| crystal | space group | case | functional | result |
|---|---|---|---|---|
| monoclinic Co2Sc5 (001) surface | C2/c | 9.5 Å thick layer | DFT-r2SCAN | γ_surf 1.46 J m-2 |
| Zn2In3 | P4/mbm | - | PET-OMat-S (machine-learned potential) | bulk modulus 35 GPa |
| VCr2Mn | I4/mmm | (100) surface, 10.0 Å film | PET-OMat-S (machine-learned potential) | γ_surf 3.02 J m-2 |
| hexagonal Ca3STe2 | P63/mmc | - | DFT-HSE06 | calculated minimum direct energy gap 3.265 eV |